Calculated properties

cubic NbCuF6 (Fm-3m, No. 225)
functional: LDA
lowest Γ-point phonon frequency excluding acoustic modes (imaginary reported as negative): -102.8 1/cm

orthorhombic Cu3SrO4 (Cmmm, No. 65), -0.5% uniaxial strain along [010]
functional: PBEsol
remark: doubtful
lowest Γ-point phonon frequency excluding acoustic modes (imaginary reported as negative): 123.5 1/cm

trigonal Mg2SeCl2 (P-3m1, No. 164)
functional: r2SCAN+D3(BJ)
lowest Γ-point phonon frequency excluding acoustic modes (imaginary reported as negative): 99.99 1/cm
average lattice thermal conductivity at 300 K: 4.828 W m-1 K-1
in-plane (⊥ c) lattice thermal conductivity at 300 K: 6.609 W m-1 K-1
phonon thermal conductivity along the c-axis at 300 K: 1.264 W m-1 K-1
lattice thermal conductivity (κ_xx + κ_yy + κ_zz)/3 at 300 K with one isotope per element: 4.933 W m-1 K-1

LaSc5O9 (Cm)
functional: r2SCAN
lowest Γ-point phonon frequency excluding acoustic modes (imaginary reported as negative): 96.64 1/cm
mean high-frequency relative permittivity: 4.619
isotropically averaged refractive index n(λ → ∞): 2.149

PbO2 (I41/amd), +3% biaxial strain in the (100) plane
functional: PET-MAD-S 1.6 (machine-learned potential)
lowest Γ-point phonon frequency excluding acoustic modes (imaginary reported as negative): 84.08 1/cm

cubic InPdRuMg (F-43m, No. 216), -1.6% biaxial strain in the (111) plane
functional: HSE06
lowest Γ-point phonon frequency excluding acoustic modes (imaginary reported as negative): 164.9 1/cm

rhombohedral HgCd3Te4 (R3m, No. 160), at 0.5 GPa
functional: PBEsol
lowest Γ-point phonon frequency excluding acoustic modes (imaginary reported as negative): 19.45 1/cm

cubic cobalt distannide (CoSn2) (Fm-3m, No. 225), +1% biaxial strain in the (001) plane, other dimensions held
functional: MACE-MPA-0 (machine-learned potential)
lowest Γ-point phonon frequency excluding acoustic modes (imaginary reported as negative): 138.9 1/cm

tetragonal Al2GeS (I-42d, No. 122)
functional: HSE06
lowest Γ-point phonon frequency excluding acoustic modes (imaginary reported as negative): 101.0 1/cm

monoclinic WTaHf2S4Se4 (C2/m, No. 12)
functional: r2SCAN+D3(BJ)
lowest Γ-point phonon frequency excluding acoustic modes (imaginary reported as negative): 30.42 1/cm

rhombohedral Zn3Hg2Se2Te3 (R3m, No. 160)
functional: r2SCAN
lowest Γ-point phonon frequency excluding acoustic modes (imaginary reported as negative): 14.88 1/cm
average lattice thermal conductivity at 300 K: 0.766 W m-1 K-1
in-plane (⊥ c) lattice thermal conductivity at 300 K: 0.994 W m-1 K-1
lattice thermal conductivity (κ_xx + κ_yy + κ_zz)/3 at 300 K with one isotope per element: 0.774 W m-1 K-1

orthorhombic In3SbS2 (Immm, No. 71), at 0.5 GPa
functional: r2SCAN
lowest Γ-point phonon frequency excluding acoustic modes (imaginary reported as negative): -55.81 1/cm

WMo3Se8 (P-6m2), +1.5% uniaxial strain along [11-20], other dimensions held
functional: PET-OMAD-S+D3(BJ) (machine-learned potential)
lowest Γ-point phonon frequency excluding acoustic modes (imaginary reported as negative): 20.85 1/cm

NbZr2Zn3 (P4/mmm)
functional: PBEsol
lowest Γ-point phonon frequency excluding acoustic modes (imaginary reported as negative): 110.7 1/cm

tetragonal IrCo3Nb4 (I4/mmm, No. 139), -1.5% uniaxial strain along [110]
functional: HSE06
lowest Γ-point phonon frequency excluding acoustic modes (imaginary reported as negative): -29.56 1/cm

Sc3Ru2Cd (P4/mmm)
functional: r2SCAN
lowest Γ-point phonon frequency excluding acoustic modes (imaginary reported as negative): 80.21 1/cm